Simulation summary

| formula | space group | case | theory | remark | result |
|---|---|---|---|---|---|
| Cs$_{2}$NaInH$_{6}$ | Fm$\bar{3}$m | Cs-site Sr (Sr$_\text{Cs}$), 1 in 8 | PBEsol | doubtful | total spin magnetic moment of the cell 0.229 μB; highest spin magnetic moment among all atomic sites 0.006 μB |
| tetragonal barium molybdate | - | Ba-site Ce (Ce$_\text{Ba}$), 1 in 4 | r²SCAN | - | total spin magnetic moment of the cell 2 μB; highest spin magnetic moment among all atomic sites 0.931 μB |
| Ni2InTaO6 | R3 | N substituting for O (site 1 of 2), 1 in 24 | PBEsol | - | total spin magnetic moment of the cell 1 μB; highest spin magnetic moment among all atomic sites 1.407 μB |
| γ-Ba$_{4}$Ta$_{2}$O$_{9}$ | P6$_{3}$/m | Ba-site Rb (Rb$_\text{Ba}$) (site 3 of 3), 1 in 8 | SOGGA11 | - | total spin magnetic moment of the cell 1 μB; highest spin magnetic moment among all atomic sites 0.193 μB |
| Hg$_{3}$AsS$_{4}$Br | P6$_{3}$mc | Hg-site Cu (Cu$_\text{Hg}$), 1 in 12 | PBEsol | - | total spin magnetic moment of the cell 1 μB; highest spin magnetic moment among all atomic sites 0.296 μB |
| zinc hexafluorotitanate | P$\bar{3}$1c | neutral Zn vacancy (V$_\text{Zn}$), 48-atom cell | PBEsol | - | total spin magnetic moment of the cell 2 μB; highest spin magnetic moment among all atomic sites 0.143 μB |
| aluminum antimonide | - | Al-site Cu (Cu$_\text{Al}$), 1 in 27 | r²SCAN | doubtful: the moment doesn't fit the electron count, so bands are partly filled on this k-mesh | total spin magnetic moment of the cell 1.239 μB; highest spin magnetic moment among all atomic sites 0.178 μB |
| ytterbium borate | R$\bar{3}$c | neutral B vacancy (V$_\text{B}$), 40-atom cell | r2SCAN+SOC | 4f levels left out; 4f moments left out | total spin magnetic moment of the cell 2.999 μB; highest spin magnetic moment among all atomic sites 0.742 μB; maximum absolute local orbital moment 0.002 μB |
| NaTl$_{2}$BiI$_{6}$ | R3 | I-site Se (Se$_\text{I}$) (site 1 of 2), 1 in 18 | LDA | - | total spin magnetic moment of the cell 1 μB; highest spin magnetic moment among all atomic sites 0.175 μB |
| Rb$_{2}$GeCl$_{4}$Br$_{2}$ | I4/mmm | neutral Ge vacancy (V$_\text{Ge}$), 36-atom cell | r2SCAN+D3(BJ)-ATM | - | total spin magnetic moment of the cell 4 μB; highest spin magnetic moment among all atomic sites 0.747 μB |
| HfSn$_{4}$SSe$_{9}$ | - | Se-site P (P$_\text{Se}$) (site 2 of 9) in a sheet, 1 in 18 | HSE06 | doubtful | total spin magnetic moment of the cell 0.000 μB; highest spin magnetic moment among all atomic sites 0.000 μB |
| 4H-silicon carbide | - | neutral Co interstitial defect (Co$_\text{i}$), 72-atom cell | r2SCAN+rVV10 | - | total spin magnetic moment of the cell 1 μB; highest spin magnetic moment among all atomic sites 0.685 μB |
| FrAg$_{3}$S$_{2}$ | P$\bar{3}$m1 | S-site P (P$_\text{S}$), 1 in 12 | PBEsol | doubtful: the moment doesn't fit the electron count, so bands are partly filled on this k-mesh | total spin magnetic moment of the cell 0.556 μB; highest spin magnetic moment among all atomic sites 0.128 μB |
| Li$_{2}$MgRuO$_{4}$ | P2/m | neutral Li interstitial (Li$_\text{i}$), 32-atom cell | r²SCAN | - | total spin magnetic moment of the cell 7 μB; highest spin magnetic moment among all atomic sites 1.229 μB |
| AlPS$_{3}$Se | P1 | S-site Br (Br$_\text{S}$) (site 2 of 3), 1 in 18 | MGGAC | - | total spin magnetic moment of the cell 1.013 μB; highest spin magnetic moment among all atomic sites 0.274 μB |
| LaNbO4 | I41/a | Ga substituting for Nb, 1 in 8 | PBEsol | - | total spin magnetic moment of the cell 2 μB; highest spin magnetic moment among all atomic sites 0.271 μB |
| cubic spinel cadmium indate | - | In-site Cu (Cu$_\text{In}$), 1 in 8 | r²SCAN | - | total spin magnetic moment of the cell 2 μB; highest spin magnetic moment among all atomic sites 1.004 μB |
| InAl$_{2}$As$_{3}$ | P3m1 | As-site Ge (Ge$_\text{As}$) (site 2 of 6), 1 in 24 | LDA | doubtful | total spin magnetic moment of the cell 0.315 μB; highest spin magnetic moment among all atomic sites 0.015 μB |
| KZnSb | P$\bar{6}$m2 | Zn-site In (In$_\text{Zn}$), 1 in 8 | r²SCAN | doubtful: the moment doesn't fit the electron count, so bands are partly filled on this k-mesh | total spin magnetic moment of the cell 0.667 μB; highest spin magnetic moment among all atomic sites 0.091 μB |
| SrBi2O4 | C2/m | Ca substituting for Bi (site 2 of 2), 1 in 8 | r2SCAN+D3(BJ)-ATM | - | total spin magnetic moment of the cell 1 μB; highest spin magnetic moment among all atomic sites 0.314 μB |
| Y$_{3}$O$_{4}$Cl | Cmcm | neutral Cl vacancy (V$_\text{Cl}$), 32-atom cell | mBEEF | - | total spin magnetic moment of the cell 1.002 μB; highest spin magnetic moment among all atomic sites 0.043 μB |
| Sn6SiO8 | I-4m2 | Re on the Sn site, substituted fraction x = 1/12 | vdW-DF2 | - | total spin magnetic moment of the cell 1 μB; highest spin magnetic moment among all atomic sites 0.756 μB |
| ilmenite nickel titanium oxide | - | Ti-site Sc (Sc$_\text{Ti}$), 1 in 8 | r2SCAN+rVV10 | not the ground state | total spin magnetic moment of the cell 15 μB; highest spin magnetic moment among all atomic sites 1.639 μB |
| Mg$_{3}$Cd$_{5}$Te$_{8}$ | Pm | neutral Mg vacancy (V$_\text{Mg}$) (site 1 of 3), 32-atom cell | LDA | doubtful | total spin magnetic moment of the cell 0.202 μB; highest spin magnetic moment among all atomic sites 0.048 μB |